Calculations on the CH₂CHC(CCH)CHC + O → CHCHC(CCH)CHC + OH reaction with all species adsorbed on Ru(101̄5) with optB88-vdW//rev-vdW-DF2 (remark: not checked against measurements) yield an energy of reaction with all species adsorbed separately of 0.35 eV. With r2SCAN+rVV10//rev-vdW-DF2, we obtain for the reaction MoO(Cp)* → Mo(Cp)* + O* on Mo(321) (remark: this method puts whole depositions too far uphill) an energy of reaction with all species adsorbed separately of -0.05 eV.